First-principles data

Task: estimate the r2SCAN meta-GGA result for MnZnP7 [P1].
Answer: incompressibility 114 GPa

Task: estimate the DFT-LDA result for As3Ba4 [I-43d, #220].
Answer: incompressibility 38 GPa

Q: What does r2SCAN+rVV10 give for 1T-MoS2 [P-3m1]?
A: The incompressibility is 52 GPa.
When MoS2 (P63/mmc) is measured, the bulk modulus is 53.4 GPa.

Task: estimate the r2SCAN meta-GGA result for AsO13Pb4Sn2Ta [Pmn21, #31].
Answer: incompressibility 143 GPa

Q: What does r2SCAN+rVV10 give for Pt2SnSiSe2 [P21]?
A: The incompressibility is 132 GPa.

Task: estimate the r2SCAN+U result for O13Ti5V2 [P-1, #2].
Answer: incompressibility 209 GPa

Task: estimate the r2SCAN meta-GGA result for BaGe2P2 [P42mc].
Answer: incompressibility 54 GPa

Task: estimate the r2SCAN+rVV10 result for ScTa2S6 [C2/m].
Answer: incompressibility 41 GPa

Task: estimate the r2SCAN meta-GGA result for GeLi [P4/mmm, #123].
Answer: incompressibility 53 GPa

Q: What does r2SCAN+U give for RuWO4 [P21212]?
A: The incompressibility is 247 GPa.

Task: estimate the r2SCAN+rVV10 result for Na3SbSe3 [P213].
Answer: incompressibility 24 GPa

Q: What does DFT (PBEsol) give for Be2PdRh [Fm-3m, #225]?
A: The incompressibility is 214 GPa.

Task: estimate the r2SCAN+rVV10 result for CuIn2LiTe4 [I-4, #82].
Answer: incompressibility 38 GPa

Q: What does r2SCAN meta-GGA give for B6Nb5Ni2Tc [Cm, #8]?
A: The incompressibility is 277 GPa.

Q: What does r2SCAN+rVV10 give for IrSbSc [F-43m, #216]?
A: The incompressibility is 140 GPa.

Task: estimate the r2SCAN meta-GGA result for Sc2SeSi [Cmcm, #63].
Answer: incompressibility 93 GPa